Simulation summary

Calculations on a two-dimensional crystal of rhombohedral BaC2F2O6Pb2 in R-3m (1 layer) with BEEF-vdW yield an EA of 1.90 eV.
Calculations on monoclinic GaInTe3 in P21/c with rMS-RPBEl (remark: doubtful: it includes the strain energy of another functional's geometry) yield a formation energy from the elements of -0.29 eV/atom.